## Ti3Ir2Zn3 (P-62m, #189), neutral zinc interstitial (Zn_i), vs. pure elements, 24 atoms/cell
r2SCAN+SOC results
remark: doubtful: it includes the strain energy of another functional's geometry
energy of formation: -0.4 eV

## L10 PtMn
HSE06 results
near-Fermi-level density of states (DOS, window half-width ≈ 0.4 eV): 0.282 states/eV per atom
maximum site-projected spin moment: 4.260 μB
expt.: ordered moment 4.3 μB (for Mn, atomically ordered)

## Mo5Pt4 (I4/mmm, #139)
optPBE-vdW results
calculated bandgap energy: 0.0 eV

## Pt7Cu5 (C2, #5), substitutional nickel on the platinum site (Ni_Pt) (site 3 of 5), 1 of 21 replaced
HSE06 results
remark: doubtful: it includes the strain energy of another functional's geometry
ΔE_sub: 0.4 eV

## orthorhombic LaYO3 (Pnma, #62), substitutional arsenic on the oxygen site (As_O) (4-fold site), 1 of 24 replaced
AM05 results
remark: doubtful: it includes the strain energy of another functional's geometry
ΔE_sub: 7.5 eV

## ScTaO4 (Pmn21, #31)
MACE-MPA-0 (machine-learned potential) results
enthalpy of formation: -3.3 eV atom⁻¹

## ordered Ga0.5Al0.5N (Pca21, #29), (100) face, film thickness 13.6 Å
TPSS results
conduction band minimum below the vacuum level: 3.3 eV

## CrB-type YSi (Cmcm), Ca substituting for Y, 1 in 16
r2SCAN+SOC results
near-Fermi-level density of states (DOS, window half-width ≈ 0.4 eV): 0.493 states/eV per atom

## Co, (0001) film, about 15 Å thick, with Ni for the outermost Co
PBEsol results
near-Fermi-level density of states (DOS, window half-width ≈ 0.2 eV): 0.971 states/eV per atom
spin polarization P close to the Fermi level: -67.92 %
maximum site-projected spin moment: 1.826 μB

## Mn5Ga6 (Immm, #71), (010) face, film thickness 9.2 Å
SevenNet-l3i5 (machine-learned potential) results
γ_surf: 1.4 J m⁻²

## Ge3O4 (Pbam)
HSE06 results
average volume per atom: 13 Å³ per atom

## Ta2WMo2 (Fmm2, #42), (010) face, film thickness 4.6 Å
r²SCAN results
E_vac − E_F: 4.6 eV

## Na2In2SiS6 (Cc, #9), neutral sulfur interstitial (S_i), calculated in a cell of 44 atoms
PBEsol results
calculated largest E_g near the Fermi energy: 1.699 eV
calculated E_LUMO − E_HOMO: 1.699 eV
expt.: undoped Na2In2SiS6 (monoclinic, Cc): band gap 3.27 eV

## Ba2InGaBi2 (Pm)
LDA results
remark: doubtful: it includes the strain energy of another functional's geometry
excess enthalpy over a mechanical mixture of P3m1 BaGaBi and P3m1 BaInBi: 4.171 meV atom⁻¹

## In (P63/m)
HSE06 results
near-Fermi-level density of states (DOS, window half-width ≈ 0.4 eV): 0.419 states/eV per atom

## Ba2Ca3Ag2 (C2/m, #12), (110) face, film thickness 4.2 Å
HSE06 results
E_vac − E_F: 2.5 eV

## Cu3Al2InSe6 (C2, #5)
HSE06+D3(BJ) results
enthalpy of formation: -0.6 eV atom⁻¹

## Pt2AuCu5 (I4/mmm, #139), substitutional palladium on the copper site (Pd_Cu) (next to 8 Cu and 4 Pt), 1 of 20 replaced
HSE06 results
ΔE_sub: -0.1 eV

## UN2 (Fm-3m), (111) surface, 9.0 Å film
rSCAN results
valence band maximum below the vacuum level: 5.7 eV

## In4AsSb3 (C2/m)
r²SCAN results
enthalpy of formation: -0.1 eV atom⁻¹

## ordered Hf0.25Ti0.75O2 (Cm, #8), neutral oxygen vacancy defect (Vac_O) (site 5 of 8), vs. pure elements, 36 atoms/cell
optB86b-vdW results
remark: doubtful: it includes the strain energy of another functional's geometry
energy of formation: 6.2 eV

## FeCo2NiSe6 (R3, #146), substitutional zinc on the cobalt site (Zn_Co) (site 1 of 2), 1 of 6 replaced
PBEsol results
lattice parameter a: 6.100 angstrom
lattice parameter c: 15.30 angstrom
doped-site bond distance d_avg, averaged over the 6 nearest neighbours: 2.579 angstrom
relative change in mean atomic volume: 2.271 %

## ZrNiCuAl (F-43m, #216)
HSE06 results
near-Fermi-level density of states (DOS, window half-width ≈ 0.4 eV): 0.323 states/eV per atom

## Sr3Fe3Si2SbO14 (P321), Mn substituting for Fe, 1 in 6
sX-LDA results
remark: not the ground state
calculated largest E_g near the Fermi energy: 3.331 eV
calculated E_LUMO − E_HOMO: 3.331 eV
total magnetic moment per cell: 29 μB
maximum site-projected spin moment: 4.497 μB